K3Ba3AsP2 (#189) by an optimally tuned hybrid with spin-orbit coupling => calculated bandgap energy 1.44 eV
Rb2SrZnBi2 (#166) by HSE06 => calculated bandgap energy 0.74 eV
Ba4O3(O2) (Pm) by HSE06 => calculated bandgap energy 3.54 eV
TaOCl3 (#136) by r²SCAN => calculated bandgap energy 3.47 eV
Li4ZnO3 (#31) by HSE06 => calculated bandgap energy 4.35 eV
CsAcAu2Hg2 (#164) by r²SCAN => calculated bandgap energy 0.00 eV
GeB4O7 (#31) by r²SCAN => calculated bandgap energy 4.74 eV
stannite Cu2HgSiTe4 by HSE06 => calculated bandgap energy 0.87 eV
ThTeSe (#62) by HSE06 => calculated bandgap energy 0.53 eV
WTcSb (#216) by optB86b-vdW => calculated bandgap energy 0.00 eV
ICl (#63) by rev-vdW-DF2 => calculated bandgap energy 1.28 eV
ScMgCuP2 (P3m1) by HSE06 => calculated bandgap energy 0.26 eV